crystal	symmetry	case	method	result
Nb2Te	P4/nmm	two-dimensional (2D) nanosheet, 1-layer-thick film	r2SCAN+D3(BJ)-ATM	density of electronic states g(E) within roughly 0.2 eV on either side of the Fermi level 0.686 states/eV per atom
Cd2ZnSeTe2(010) slab	Cmc21	3.8 Å thick	DFT-r2SCAN	calculated energy band gap 2.30 eV
HfCoSi2(001) slab	Cmcm	3.9 Å thick	HSEsol	calculated energy band gap 0.00 eV
CoNi2Sn4	C2/m	(110) surface, 3.8 Å film	DFT-PBEsol	density of electronic states g(E) within roughly 0.2 eV on either side of the Fermi level 0.988 states/eV per atom; spin polarization around the Fermi energy -53.15 %; largest on-site spin moment 1.536 μ_B